Computed values

## Tl2MgS2 (Ibam)
r2SCAN+rVV10 results
total magnetic moment per atom: 0.0 Bohr magnetons per atom

## Sr2P7I (P213, #198)
r²SCAN results
total magnetic moment per atom: 0.0 Bohr magnetons per atom

## Mn4GeSb (P4mm)
r²SCAN results
total magnetic moment per atom: 0.0 Bohr magnetons per atom

## GeSi2O6 (C2)
r2SCAN+rVV10 results
total magnetic moment per atom: 0.0 Bohr magnetons per atom

## full-Heusler Rh2MnSi
r²SCAN results
total magnetic moment per atom: 1.2 Bohr magnetons per atom

## LiLaLuBiO6 (P21, #4)
r²SCAN results
total magnetic moment per atom: 0.0 Bohr magnetons per atom

## Ru7RhSi8 (Pm-3m, #221)
r²SCAN results
total magnetic moment per atom: 0.0 Bohr magnetons per atom

## Te3S2O15 (C2/c, #15)
r2SCAN+D4 results
total magnetic moment per atom: 0.0 Bohr magnetons per atom

## Ba8Cu4(AsO4)7(PO4) (Pm)
r2SCAN+U results
total magnetic moment per atom: 0.0 Bohr magnetons per atom

## alpha-zinc orthovanadate
r²SCAN results
total magnetic moment per atom: 0.0 Bohr magnetons per atom

## BiSb3Te6 (R3m, #160)
r2SCAN+D4 results
total magnetic moment per atom: 0.0 Bohr magnetons per atom

## CsV7O16 (P-4, #81)
r²SCAN results
remark: the magnetic order is undecided
total magnetic moment per atom: 0.1 Bohr magnetons per atom

## CdZn7Se8 (F-43m)
HSE results
total magnetic moment per atom: 0.0 Bohr magnetons per atom

## NiRu3Os6Cu6Zn2H2 (P3m1, #156)
r²SCAN results
total magnetic moment per atom: 0.0 Bohr magnetons per atom

## AlSi7C7N (Pmn21)
r2SCAN+rVV10 results
total magnetic moment per atom: 0.0 Bohr magnetons per atom

## Ba31Se32 (Amm2)
r2SCAN+rVV10 results
total magnetic moment per atom: 0.0 Bohr magnetons per atom